Computed values

Si: the Si(001) surface with 3 Al and 1 O added, structure d6a41d was studied in PBEsol, where its energy difference ΔE with respect to the starting configuration equals 0.07 eV.

Within PBEsol, SiO2: α-quartz with 1 O and 1 H added, in charge state +1, structure 447210 is found to have an energy difference ΔE with respect to the starting configuration of -0.26 eV.

HfO2: monoclinic HfO2 with 2 O added, in charge state −2, structure 826921 was studied in PBEsol, where its energy difference ΔE with respect to the starting configuration equals 0.25 eV.